Calculated properties

1. Si, substitutional nitrogen neighboring substitutional sulfur (N_Si–S_Si), charge 0, spin 1/2, about C3v symmetry, nucleus: Si with 4 Si at 2.35 to 2.36 Å, 3.84 Å from the atom with the most spin, mean of 3 alike: PBEsol on HSE06 geometries (remark: the cell is far too small for this state; sensitive to the k-mesh; the isotropic part lacks core polarization) isotropic ²⁹Si hyperfine coupling a -11.6 MHz, axial ²⁹Si hyperfine coupling b (A∥ = a + 2b) -0.35 MHz